Tricarbonyl(trimethylenemethane)ruthenium adsorbed on a full inhibitor layer of ethanol (bound by EtOH + OH* → C2H5O* + H2O; 5.4 per nm²), less one molecule per cell, on amorphous Al₂O₃ surface bearing 7.2 OH groups per nm² (1.11 nm² cell) was studied in transition-state theory on ωB97M-V//r²SCAN+rVV10 (remark: not checked against measurements; one patch of a glass that a learned potential made; the slab has a lower form; with estimated vibrations), where its k_B T² d ln k_des/dT for molecular desorption at 250 °C equals 0.80 eV, its common logarithm of k_des in s⁻¹ for the molecularly adsorbed species leaving intact at 150 °C equals 9.1, its common logarithm of k_des in s⁻¹ for the molecularly adsorbed species leaving intact at 250 °C equals 11.0 and its common logarithm of k_des in s⁻¹ for the molecularly adsorbed species leaving intact at 350 °C equals 12.2.
MoO2Cl2 adsorbed on a full inhibitor layer of hexamethyldisilazane (bound by SiMe3(NHSiMe3) → Si2C6H18N* + ½ H2; 1.7 per nm²) on clean TiN(100) surface (1.78 nm² cell) was studied in transition-state theory on rev-vdW-DF2//r²SCAN+rVV10 (remark: not checked against measurements; its electronic state is in doubt; with estimated vibrations), where its k_B T² d ln k_des/dT for molecular desorption at 400 °C equals 2.94 eV, its common logarithm of k_des in s⁻¹ for the molecularly adsorbed species leaving intact at 250 °C equals -9.3, its common logarithm of k_des in s⁻¹ for the molecularly adsorbed species leaving intact at 400 °C equals -2.9 and its common logarithm of k_des in s⁻¹ for the molecularly adsorbed species leaving intact at 550 °C equals 1.1.
TiCl4 adsorbed on a full inhibitor layer of bis(dimethylamino)dimethylsilane (bound by SiMe2(NMe2)2 → SiC6H17N2* + ½ H2; 1.9 per nm²), less one molecule per cell, on bare Ru(0001) (1.57 nm² cell) was studied in transition-state theory on rev-vdW-DF2//r²SCAN+rVV10 (remark: not checked against measurements; with estimated vibrations), where its k_B T² d ln k_des/dT for molecular desorption at 250 °C equals 2.92 eV, its common logarithm of k_des in s⁻¹ for the molecularly adsorbed species leaving intact at 150 °C equals -17.2, its common logarithm of k_des in s⁻¹ for the molecularly adsorbed species leaving intact at 250 °C equals -10.6 and its common logarithm of k_des in s⁻¹ for the molecularly adsorbed species leaving intact at 350 °C equals -6.1.
MoOF4 adsorbed on clean Cu(111) (0.88 nm² cell) was studied in transition-state theory on rev-vdW-DF2//r²SCAN+rVV10 (remark: this method missed its lab check on desorption), where its k_B T² d ln k_des/dT for molecular desorption at 250 °C equals 0.44 eV, its common logarithm of k_des in s⁻¹ for the molecularly adsorbed species leaving intact at 150 °C equals 11.0, its common logarithm of k_des in s⁻¹ for the molecularly adsorbed species leaving intact at 250 °C equals 12.0, its common logarithm of k_des in s⁻¹ for the molecularly adsorbed species leaving intact at 350 °C equals 12.7 and its common logarithm of k_des in s⁻¹ for the molecularly adsorbed species leaving intact at 450 °C equals 13.1.
Mo(CO)6 adsorbed on a full inhibitor layer of hexafluoroacetylacetone (enol) (bound by Hhfac + NH2* → C5HO2F6* + NH3; 1.7 per nm²), less one molecule per cell, on a-Si₃N₄ with an areal density of 4.3 per nm² for NH₂ and 4.3 per nm² for NH (1.16 nm² cell) was studied in transition-state theory on r²SCAN+rVV10 (remark: not checked against measurements; one patch of a glass that a learned potential made; the slab has a lower form; with estimated vibrations), where its k_B T² d ln k_des/dT for molecular desorption at 250 °C equals 0.61 eV, its log₁₀ of the Arrhenius prefactor for desorption of the intact molecule, in s⁻¹, at 250 °C equals 16.4, its common logarithm of k_des in s⁻¹ for the molecularly adsorbed species leaving intact at 150 °C equals 9.1, its common logarithm of k_des in s⁻¹ for the molecularly adsorbed species leaving intact at 250 °C equals 10.5 and its common logarithm of k_des in s⁻¹ for the molecularly adsorbed species leaving intact at 350 °C equals 11.5.
Trihydrido(trimethylamine)aluminium adsorbed on methylated amorphous SiO2 (a model of SiOCH), with 2.8 Si-CH3 and 1.4 OH per nm² (1.45 nm² cell) was studied in transition-state theory on rev-vdW-DF2//r²SCAN+rVV10 (remark: not checked against measurements; one patch of a glass that a learned potential made; the slab may have a lower form), where its k_B T² d ln k_des/dT for molecular desorption at 250 °C equals 0.63 eV, its common logarithm of k_des in s⁻¹ for the molecularly adsorbed species leaving intact at 150 °C equals 8.9, its common logarithm of k_des in s⁻¹ for the molecularly adsorbed species leaving intact at 250 °C equals 10.4, its common logarithm of k_des in s⁻¹ for the molecularly adsorbed species leaving intact at 350 °C equals 11.3 and its common logarithm of k_des in s⁻¹ for the molecularly adsorbed species leaving intact at 450 °C equals 12.0.
Within transition-state theory on r²SCAN+rVV10, (cyclopentadienyl)tris(dimethylamido)hafnium adsorbed on a full inhibitor layer of hexafluoroacetylacetone (enol) (bound by Hhfac + OH* → C5HO2F6* + H2O; 2.5 per nm²) on amorphous HfO₂ surface bearing 6.7 OH groups per nm² (1.19 nm² cell) (remark: not checked against measurements; one patch of a glass that a learned potential made; with estimated vibrations) is found to have a k_B T² d ln k_des/dT for molecular desorption at 250 °C of 0.63 eV, a log₁₀ of the Arrhenius prefactor for desorption of the intact molecule, in s⁻¹, at 250 °C of 19.1, a common logarithm of k_des in s⁻¹ for the molecularly adsorbed species leaving intact at 150 °C of 11.6 and a common logarithm of k_des in s⁻¹ for the molecularly adsorbed species leaving intact at 250 °C of 13.0.
Tetrakis(ethylmethylamido)hafnium adsorbed on bare W(110) (1.13 nm² cell) was studied in transition-state theory on optB88-vdW//r²SCAN+rVV10 (remark: not checked against measurements; crowded by its periodic images), where its k_B T² d ln k_des/dT for molecular desorption at 250 °C equals 3.19 eV, its common logarithm of k_des in s⁻¹ for the molecularly adsorbed species leaving intact at 150 °C equals -14.1, its common logarithm of k_des in s⁻¹ for the molecularly adsorbed species leaving intact at 250 °C equals -6.8, its common logarithm of k_des in s⁻¹ for the molecularly adsorbed species leaving intact at 350 °C equals -1.9 and its common logarithm of k_des in s⁻¹ for the molecularly adsorbed species leaving intact at 450 °C equals 1.6.
MoO2Cl2 adsorbed on a full inhibitor layer of ethanethiol (bound by EtSH → C2H5S* + ½ H2; 5.9 per nm²), less one molecule per cell, on clean Mo(110) (1.54 nm² cell) was studied in transition-state theory on rev-vdW-DF2//r²SCAN+rVV10 (remark: not checked against measurements; it binds more strongly between the inhibitors; the adsorbed precursor is ionized, so this holds only at about one per cell; with estimated vibrations), where its k_B T² d ln k_des/dT for molecular desorption at 400 °C equals 0.74 eV, its common logarithm of k_des in s⁻¹ for the molecularly adsorbed species leaving intact at 250 °C equals 9.2, its common logarithm of k_des in s⁻¹ for the molecularly adsorbed species leaving intact at 400 °C equals 10.9 and its common logarithm of k_des in s⁻¹ for the molecularly adsorbed species leaving intact at 550 °C equals 11.9.
Trichloro(cyclopentadienyl)hafnium adsorbed on amorphous WO₃ with an OH density of 4.1 nm⁻², as a model of native W oxide (1.46 nm² cell) was studied in transition-state theory on r²SCAN+rVV10 (remark: not checked against measurements; one patch of a glass that a learned potential made), where its k_B T² d ln k_des/dT for molecular desorption at 250 °C equals 1.12 eV, its log₁₀ of the Arrhenius prefactor for desorption of the intact molecule, in s⁻¹, at 250 °C equals 18.2, its common logarithm of k_des in s⁻¹ for the molecularly adsorbed species leaving intact at 150 °C equals 4.9, its common logarithm of k_des in s⁻¹ for the molecularly adsorbed species leaving intact at 250 °C equals 7.4, its common logarithm of k_des in s⁻¹ for the molecularly adsorbed species leaving intact at 350 °C equals 9.1 and its common logarithm of k_des in s⁻¹ for the molecularly adsorbed species leaving intact at 450 °C equals 10.4.
Tetrakis(dimethylamido)hafnium adsorbed on clean NiAl(110) surface (0.92 nm² cell) was studied in transition-state theory on r²SCAN+rVV10 (remark: not checked against measurements; crowded by its periodic images), where its k_B T² d ln k_des/dT for molecular desorption at 250 °C equals 2.30 eV, its log₁₀ of the Arrhenius prefactor for desorption of the intact molecule, in s⁻¹, at 250 °C equals 23.5, its common logarithm of k_des in s⁻¹ for the molecularly adsorbed species leaving intact at 150 °C equals -3.9, its common logarithm of k_des in s⁻¹ for the molecularly adsorbed species leaving intact at 250 °C equals 1.3, its common logarithm of k_des in s⁻¹ for the molecularly adsorbed species leaving intact at 350 °C equals 4.9 and its common logarithm of k_des in s⁻¹ for the molecularly adsorbed species leaving intact at 450 °C equals 7.4.
Hf(NO3)4 adsorbed on model native oxide of Cu: Cu₂O(100), bridging OH coverage 5.6 per nm² (1.43 nm² cell) was studied in transition-state theory on HSE06-D3(BJ)//r²SCAN+rVV10 (remark: not checked against measurements), where its k_B T² d ln k_des/dT for molecular desorption at 250 °C equals 1.59 eV, its common logarithm of k_des in s⁻¹ for the molecularly adsorbed species leaving intact at 150 °C equals 0.7, its common logarithm of k_des in s⁻¹ for the molecularly adsorbed species leaving intact at 250 °C equals 4.3, its common logarithm of k_des in s⁻¹ for the molecularly adsorbed species leaving intact at 350 °C equals 6.8 and its common logarithm of k_des in s⁻¹ for the molecularly adsorbed species leaving intact at 450 °C equals 8.5.